First-principles data

Within DFT (r2SCAN), rhombohedral CdCaO2 in R-3m, #166 is found to have a mass per unit volume of 5.747 g/cm³, an average distance from each atom to its closest neighbor of 2.368 Å, a lattice constant a of 3.382 Å, a cell parameter along the c axis of 16.15 Å and a mean distance between the calcium site and the 6 closest atoms of 2.364 Å. Within DFT (PBEsol), orthorhombic Ru5V in Cmmm, #65 is found to have a mass per unit volume of 11.55 g/cm³, an average distance from each atom to its closest neighbor of 2.642 Å, a lattice constant a of 3.749 Å, a b lattice parameter of 11.39 Å, a cell parameter along the c axis of 3.747 Å and a mean distance between the ruthenium site and the 12 closest atoms of 2.660 Å.